Simulation summary

baddeleyite-type HfO2, S_{O}, 3-fold Hf-coordinated O site, mean distance 2.08 Å, total magnetic moment 0 μB for q = +8 and 1 μB for q = +7 | HISS (remark: it has rearranged away from the named sites; the same atoms are lower as another defect; one charge is never the lowest (negative U); an unsure charge correction; the carrier changes its orbital on the way; one vibration describes it poorly; such barriers missed their lab check, and real ones can be far lower) | Marcus activation energy for electron capture by the defect in charge state +8 0.22 eV
monoclinic Ga2O3, nearest-neighbor V_{O}–V_{O} pair, first O site 3-coordinate by Ga, mean 1.91 Å, second O site 3-coordinate by Ga, mean 1.87 Å, spin-only moments 1 μB (charge +3) and 0 μB (charge +2), charge +3 in a higher-lying local minimum | HSE06 (remark: one charge is never the lowest (negative U); the pair isn't bound at some charges; such barriers missed their lab check, and real ones can be far lower) | Marcus activation energy for electron capture by the defect in charge state +3 0.73 eV
Si, Fe_{i}, N↑ − N↓ equivalent to 3 μB at q = +1 and 2 μB at q = 0 | r²SCAN (remark: this level is far from its measurements; such barriers missed their lab check, and real ones can be far lower) | Marcus activation energy for electron capture by the defect in charge state +1 0.95 eV | Marcus activation energy for hole capture by the defect in charge state 0 0.01 eV
Ge, nearest-neighbor V_{Ge}–C_{Ge} pair, N↑ − N↓ equivalent to 1 μB at q = -1 and 2 μB at q = -2 | HSE06 (remark: the spin is unsure; other motions may carry the capture; depends on the cell's size; such barriers missed their lab check, and real ones can be far lower) | Marcus activation energy for hole capture by the defect in charge state -2 0.35 eV
corundum (Al2O3), Ir_{i}, N↑ − N↓ equivalent to 0 μB at q = +1 and 1 μB at q = 0 | DD-r2SCAN (remark: one charge is never the lowest (negative U); such barriers missed their lab check, and real ones can be far lower) | Marcus activation energy for electron capture by the defect in charge state +1 0.22 eV | Marcus activation energy for hole capture by the defect in charge state 0 2.04 eV
zinc-blende SiGe, nearest-neighbor F_{i}–V_{Si} pair, chemically ordered alloy, total spin moment of 1 μ_B in the 0 charge state and 2 μ_B in the -1 charge state | r²SCAN (remark: the same atoms are lower as another defect; the spin is unsure; such barriers missed their lab check, and real ones can be far lower) | Marcus activation energy for electron capture by the defect in charge state 0 0.21 eV | Marcus activation energy for hole capture by the defect in charge state -1 0.30 eV
alpha-quartz SiO2 in P3_221, Au_{Si}, N↑ − N↓ equivalent to 0 μB at q = -1 and 1 μB at q = -2 | DD-r2SCAN (remark: a lower electronic state was found; one vibration describes it poorly; other motions may carry the capture; such barriers missed their lab check, and real ones can be far lower) | Marcus activation energy for electron capture by the defect in charge state -1 0.03 eV
wurtzite AlN in P63mc, vacancy of N, net spin 0 μB at charge +1 and 1 μB at charge 0 | DD-r2SCAN (remark: such barriers missed their lab check, and real ones can be far lower) | Marcus activation energy for electron capture by the defect in charge state +1 0.21 eV